Calculations on In2Si3O9 (P63/mcm) with PBE yield a mean electron mass of 0.38 electron masses.

With rev-vdW-DF2, we obtain for ZnSnO$_3$ (#161) (-3.6% biaxial strain in the (0001) plane) a mean electron mass of 0.18 electron masses.

With PBE+D4, we obtain for ordered Al$_{0.5}$Ga$_{0.5}$P (#156) (+2% biaxial strain in the (0001) plane, other dimensions held) a mean electron mass of 0.14 electron masses.

Calculations on ordered AlAs$_{0.5}$Sb$_{0.5}$ (#156) (-1% uniaxial strain along [0001]) with PBE+D3(BJ) yield a mean electron mass of 0.11 electron masses.

Calculations on BaCaTi2O6 (P4/mmm) (+1.5% biaxial strain in the (110) plane) with PBE yield a mean electron mass of 0.60 electron masses.

Calculations on Y$_2$Al$_3$BN$_6$ (#8) (on the lattice of In2Al3BN6) with PBEsol yield a mean electron mass of 0.87 electron masses.

With PBE, we obtain for AgBr (Cmcm) (on the lattice of InBr) a mean electron mass of 0.24 electron masses. In the lab, unstrained AgBr (phase not stated) shows an electron mass of 0.288 m_e (4.2 K).

With PBE, we obtain for Cd$_3$SeTe$_2$ (#119) (-2.4% uniaxial strain along [100]) a mean electron mass of 0.05 electron masses.